Simulation summary

Formula, Symmetry, Case, Method, Remark, Substitutional energy [eV]
GeIn6N8Zn, Pm, "substitutional Al impurity at the In site (AlIn) (site 6 of 6), 1 in 12", PBEsol, doubtful: it includes the strain energy of another functional's geometry, -2.72
BaAuSn3, I4mm, "Cd substituting for Au, 1 in 5", r2SCAN, doubtful, 0.82
Ga3InZn, P1, "substitutional Ag impurity at the Zn site (AgZn), 1 in 5", PBEsol, -, -0.16
silver indium selenide (AgInSe2), R-3m, "substitutional Cd impurity at the Ag site (CdAg), 1 in 7", optB88-vdW, doubtful: it includes the strain energy of another functional's geometry, -0.97
HfN7TiZr5, Cm, "substitutional P impurity at the N site (PN) (site 2 of 7), 1 in 21", MACE-MPA-0 (machine-learned potential), -, 1.62
GaMo4Se8, I-4m2, "substitutional S impurity at the Se site (SSe) (3-fold site), 1 in 16", SevenNet-l3i5 (machine-learned potential), -, -0.42
cubic perovskite strontium ferrate(IV), Pm-3m, "substitutional Sb impurity at the Fe site (SbFe), 1 in 7", HSE06, doubtful: it includes the strain energy of another functional's geometry, -1.49
GeIn2NiO6, R3, "substitutional Ga impurity at the Ge site (GaGe), 1 in 4", r2SCAN, -, 0.64
LaZnIn, P31m, "Cd substituting for Zn (next to 3 In and 6 La), 1 in 9", vdW-DF3-opt1, doubtful: it includes the strain energy of another functional's geometry, 0.13
F2O6P2Ti, P-3, "substitutional Ge impurity at the P site (GeP), 1 in 6", r2SCAN+rVV10, -, 5.09
InNb3, Pm-3n, "substitutional Sc impurity at the Nb site (ScNb), 1 in 24", HSE06, doubtful: it includes the strain energy of another functional's geometry, -0.54
silica (SiO2), P2_12_12_1, "substitutional Au impurity at the Si site (AuSi) (site 2 of 2), 1 in 16", PET-OMat-S (machine-learned potential), -, 11.05
MoS3TaTe, P2/m, "substitutional W impurity at the Mo site (WMo), 1 in 4", r2SCAN+D3(BJ), -, 0.33
TiTaRuCo, Pmmm, "Pd substituting for Co, 1 in 8", PBEsol, -, 0.14
MnS, Cmc21, "Cl substituting for S, 1 in 16", PET-OMat-S (machine-learned potential), doubtful, 0.04
In3Ni2, P-3m1, "substitutional Ta impurity at the In site (TaIn) (6-fold site), 1 in 18", PBEsol, doubtful, 0.84